Simulation summary

crystal & space group & method & result \\
\hline
BeAl2SeS3 & Imm2 & DFT-PBE & net magnetic moment μ 0.00 μB per atom \\
KNi2As2 & I4/mmm & DFT-r2SCAN & net magnetic moment μ 0.00 μB per atom \\
RbBaBi & Pnma & r2SCAN+rVV10 & bulk modulus K 19 GPa \\
K2(OH)Br & P21/m & DFT-r2SCAN & bulk modulus K 19 GPa \\